Task: estimate the r2SCAN result for InGa2CrS6 (space group C2/c).
Answer: V/N 20.3 Å^3/atom

Q: What does r2SCAN give for Sc5GeSe5 (space group C2/m)?
A: The N_3d(EF) of Sc in states/(eV·Sc atom) is 0.43, the N_4s(EF) of Ge in states/(eV·Ge atom) is 0.001, the N_4p(EF) of Ge in states/(eV·Ge atom) is 0.070 and the N_4p(EF) of Se in states/(eV·Se atom) is 0.034.

Q: What does r2SCAN give for LiMg2ScSe4 (space group P2/m)?
A: The Vzz(Li) is 0.014 ×10²¹ V/m², the ηQ(Li) is 0.31, the magnitude of CQ(Li) is 0.014 MHz, the Li NQR frequency ν_NQR (highest line) is 0.007 MHz, the Vzz(Sc) is -1.54 ×10²¹ V/m² and the ηQ(Sc) is 0.05.

Q: What does r2SCAN give for Co5Ga (space group Cmmm)?
A: The local magnetic moment on Ga is -0.04 μ_B.